Simulation summary

r2SCAN+rVV10 gives Mg7TeI12 in R-3 a shear modulus of 15 GPa and a Young's modulus of 38 GPa. r2SCAN predicts that Mg$_{15}$SnTe$_{16}$ in I$\bar{4}$3m has a formation energy of -0.98 eV per atom. HSEsol gives K5AgPb3I12 in Pm a formation energy of -1.09 eV per atom. r2SCAN+rVV10 predicts that CdInCl$_{3}$ in Pnma has a volume of 25.7 Å³ per atom. r2SCAN+U+rVV10 gives Ti$_{2}$Sn$_{2}$F$_{15}$ in P1 a volume of 15.5 Å³ per atom. r2SCAN gives the (001) facet of Li$_{3}$CuGaAl$_{3}$Ge$_{8}$N$_{16}$ in P1 (remark: may be polar) a surface energy of 2.16 J/m². r2SCAN predicts that CaYThSb3 in Imm2 has a magnetic moment of 0.00 μB per atom. r2SCAN predicts that Ac4Be3O9 in Aem2 has a calculated least direct gap of 4.56 eV.